Simulation summary

At the DFT (r2SCAN) level, the (100) surface of MnPdNiGa (I-4m2) (5.7 Å film) shows a mean distance to the nearest neighbour of 2.515 Å, a distance between the film's outermost nuclei of 4.164 Å and a shortest distance between two atoms of 2.417 Å.
According to MS-B86bl, cubic CaCu7O12 (Im-3, cubic) has a density of states within about 0.4 eV of the Fermi level of 0.403 states/eV per atom.
At the r²SCAN+SOC level, the (1 1 0) surface of tetragonal Ca5ZnIn4 (P4/mmm, tetragonal) (slab thickness = 8.0 Å) (remark: doubtful: it includes the strain energy of another functional's geometry) shows a surface energy of 0.73 J/m2.
At the hybrid DFT (HSE06) level, I substituting for Se (site 3 of 3) in Cu3PSe4 (Pmn21) (1 in 16) shows a theoretical gap between filled and empty levels of 0.000 eV.